Calculated properties

| Compound | Space group | Method | G-modulus [GPa] | Young's modulus E [GPa] |
|---|---|---|---|---|
| Fe2Pd5Pt2 | C2/m | DFT (r2SCAN) | 70 | 187 |
| davemaoite (monocalcium silicate) | Pm-3m | DFT (r2SCAN) | 171 | 416 |